| Crystal | Symmetry | System | Functional | Remark | Result | observed |
|---|---|---|---|---|---|---|
| monoclinic CuHg2InS4 | Cm, no. 8 | - | MACE-MPA-0 (machine-learned potential) | - | formation energy -0.3 eV/atom | - |
| tetragonal SrAl2Te4 | P4/nbm, no. 125 | -3% biaxial strain in the (110) plane | DFT-PBEsol | doubtful | ε∞ (isotropic average) 8.317; polarization-averaged long-wavelength refractive index 2.884 | - |
| KNa2P | Pmmn | - | PET-OMAD-S (machine-learned potential) | - | softest optical mode frequency at q = 0 (negative if unstable) 56.38 cm-1 | - |
| tetragonal LiZn2InO4 | I-42m, no. 121 | - | r2SCAN+D3(BJ) | - | average electron effective mass 0.26 mₑ | - |
| CdMg3SeTe3 | P3m1 | - | DFT (LDA) | doubtful: it includes the strain energy of another functional's geometry | formation energy -0.8 eV/atom | - |
| moissanite-6H (carborundum) | - | +1% biaxial strain in the (10-10) plane, other dimensions held | DFT-r2SCAN | - | softest optical mode frequency at q = 0 (negative if unstable) 145.7 cm-1; ε∞ (isotropic average) 6.663; polarization-averaged long-wavelength refractive index 2.581 | unstrained SiC (6H, P63mc): electronic permittivity 6.7 (300 K), refractive index 2.7 |
| rhombohedral InGa4N2As3 | R3m, no. 160 | - | DFT-HSE06 | - | average volume per atom 19 A^3/atom | - |
| orthorhombic ordered Sn0.125Si0.875 | Cmm2, no. 35 | - | PET-OMAD-S (machine-learned potential) | - | G_VRH 33.49 GPa; Hill-averaged Young's modulus 87.23 GPa; Poisson's ratio νH in the Hill approximation 0.302; theoretical Vickers hardness (Hv, empirical model) 5.058 GPa; polycrystalline longitudinal sound velocity 6.411 km/s; aggregate shear-wave velocity VS 3.414 km/s | - |
| BeZn2STe2 | P63mc | - | PBE0 | - | average volume per atom 24 A^3/atom | - |
| MgTl2ZnF6 | Fm-3m | - | DFT-r2SCAN | - | formation energy -2.7 eV/atom | - |
| Ga2SeS | P3m1 | +0.5% uniaxial strain along [1-100] | rVV10 | - | softest optical mode frequency at q = 0 (negative if unstable) 20.88 cm-1 | - |
| orthorhombic YRhIn2 | Cmcm, no. 63 | -0.8% biaxial strain in the (100) plane | PBEsol+DMFT | - | calculated energy gap 0.0 eV | - |
| hexagonal TeAsBr | P63mc, no. 186 | on the lattice of TeAsCl | DFT (LDA) | - | calculated energy gap 0.6 eV | - |
| monoclinic V2CP2 | C2/m, no. 12 | - | PBEsol+DMFT | - | highest long-lived on-site d-electron moment in the paramagnetic (PM) phase 0.088 μB; maximum short-time (τ = 0) d-shell moment 1.768 μB; m*/m_band 1.144 | - |
| GaBNSb | Pmc21 | - | r2SCAN+SOC | - | formation energy 0.0 eV/atom | - |
| orthorhombic Nb4Cu | Fmmm, no. 69 | - | DFT-PBEsol | - | Debye characteristic temperature from elastic data 319.7 K | - |